the Ni2In3(11-20) surface in #164 (6.5 Å thick film) was studied in r2SCAN+rVV10 (remark: doubtful: it includes the strain energy of another functional's geometry), where its surface energy γ equals 1.31 J m-2.
Within PET-OMat-S (machine-learned potential), the LaCuIn2(001) surface in #63 (10.9 Å thick film) is found to have a surface energy γ of 0.94 J m-2.